Simulation summary

Compound	Symmetry	System	Functional	Ionization energy I from DFT-HSE06 [eV]	HSE06 electron affinity of the most stable surface [eV]
Na3AlP2	Ibam	(010) surface	HSE06, as a correction to r2SCAN+rVV10	3.09	0.89